First-principles data

[PET-OMat-S (machine-learned potential)] PtNiSi [F-43m]: atomic volume = 14 Å^3/atom
[LDA] Al2B3P5 [Cm], substitutional Hg on the B site (site 3 of 3), 1 in every 9 substituted (remark: doubtful: it includes the strain energy of another functional's geometry): substitution energy = 1.6 eV
[r2SCAN] Mg2SnGeO6 [R3] (remark: doubtful): hole effective mass m_h* harmonically averaged over directions = 1.874 m_0
[rev-vdW-DF2] GeSb2SeTe3 [R3m], sheet, 2L (remark: doubtful): work function = 5.2 eV